Simulation summary

Task: estimate the evGW@r2SCAN result for C3H12AlN (R3m) (at 3 GPa).
Answer: calculated bandgap energy 9.3 eV

Task: estimate the GGA-PBEsol result for TlY3 (Pm-3m, No. 221).
Answer: K0 52 GPa

Task: estimate the HSE06 hybrid DFT result for Zn3FeHf4 (P4/mmm, No. 123) (FM ordering).
Answer: N(E) within ~0.4 eV of EF 0.339 states/eV per atom, spin polarisation near the Fermi level 13.50 % and highest spin magnetic moment among all atomic sites 1.872 Bohr magnetons

Task: estimate the HSE06 hybrid DFT result for Tl2SiS3 (C2/m, No. 12).
Answer: Tl-site bond length averaged over the 7 nearest neighbours 3.429 Å

Task: estimate the evGW@r2SCAN result for POCl3 (Pmn21) (at 3 GPa).
Answer: strong optical absorption onset E_onset at 10 μm⁻¹ 9.227 eV, 589 nm reflectivity 5.504 %, index of refraction at 589 nm 1.613, k at 589 nm 0.000, index of refraction at 193 nm 1.730 and k at 193 nm 0.000

Q: What does PET-OMat-S (machine-learned potential) give for Sn2In2Ag3 (I4mm, No. 107) (-1% (001) biaxial strain)?
A: The strain energy per atom is 0.418 meV atom⁻¹ and the half-trace of the in-plane stress tensor (compression negative) is -0.286 GPa.

Task: estimate the LAK result for NiPtHf2Si2 (R3m, No. 160).
Answer: me* 0.89 mₑ

Q: What does SG4 give for Zn4Hg3Se3Te4 (R3m) (-2% biaxial strain in the (0001) plane)?
A: The atomic volume is 27 Å3/atom.

Task: estimate the r2SCAN meta-GGA result for FeCSi (C2/m, No. 12) (FM ordering).
Answer: formation energy from the elements 0.4 eV atom⁻¹

Q: What does HSE06 hybrid DFT give for TiGeO4 (I-4, No. 82) (fixed SiGeO4 cell)?
A: The K0 is 25 GPa.

Task: estimate the GGA-PBEsol result for zinc telluride (P6422, No. 181) ((10-10) biaxial strain, ε∥ = -3%, ε⊥ = 0).
Answer: calculated bandgap energy 0.6 eV
In the lab, unstrained ZnTe (zincblende, F-43m) shows a band gap of 2.3 eV.

Task: estimate the optB88-vdW result for Hf4ZrCo5 (P4/mmm) (remark: doubtful).
Answer: N(E) within ~0.2 eV of EF 1.073 states/eV per atom and spin polarisation near the Fermi level -13.64 %